First-principles data

We ran mBEEF on Co3NiMn4 (Im-3m) (remark: doubtful: it includes the strain energy of another functional's geometry) and found that its ΔE_mix vs. Pm-3m NiMn and Pm-3m CoMn is -13.79 meV per atom.